Calculated properties

In experiments on Cu2Sb (P4/nmm), a = 3.99, c = 6.09 Å (Cu2Sb type). When Cu2Sb (P4/nmm) is calculated with r²SCAN, the lattice constant a is 3.999 Å and the lattice constant c is 6.059 Å.

We ran HSE06@PBE on the (001) face of ordered Si0.5Ge0.5 (C2/c) (13.9 Å film, hydrogen-capped) and found that its computed smallest direct gap is 1.564 eV.

We ran RPBE on FeGe2TaO6 (Fm-3m) and found that its largest spin moment on one atom is 0.910 μB.

We ran MACE-MPA-0 (machine-learned potential) on Rb2TeBr3Cl3 (Fmm2) and found that its volume is 36.0 Å³/atom.